Computed values

otherwise H-passivated Si(001)-2×1 surface, reaction AsHC(CH3)3* → AsH2* + CH2C(CH3)2(g) (β-hydride elimination; the group's β H atom goes to the As atom that bore the alkyl) at the two atoms of one dimer (Si-AsHC(CH3)3 and Si-H), A = 2.36 nm² per surface cell / r²SCAN+rVV10 (remark: a structure isn't fully relaxed; the saddle may be that of another motion) / transition-state interatomic distance of the H–As bond made in the reaction 3.18 Å / TS bond length of the C–H bond that is cleaved 1.10 Å / transition-state interatomic distance of the As–C bond broken in the reaction, smaller of two values 3.61 Å / transition-state interatomic distance of the As–C bond broken in the reaction, larger of two values 3.84 Å / minimum possible magnitude of the imaginary frequency at the saddle point 896 cm^-1
otherwise adsorbate-free InAs(110) surface, reaction C2H5* → H* + C2H4(g) (β-hydride elimination; the group's β H atom goes to a surface As atom that is three or more bonds from its site) at two bonded surface atoms (In-C2H5 and bare As), A = 1.57 nm² per surface cell / r²SCAN+rVV10 / transition-state interatomic distance of the H–As bond made in the reaction 1.60 Å / TS bond length of the C–H bond that is cleaved 1.88 Å / transition-state interatomic distance of the In–C bond broken in the reaction, smaller of two values 2.33 Å / transition-state interatomic distance of the In–C bond broken in the reaction, larger of two values 3.32 Å / minimum possible magnitude of the imaginary frequency at the saddle point 173 cm^-1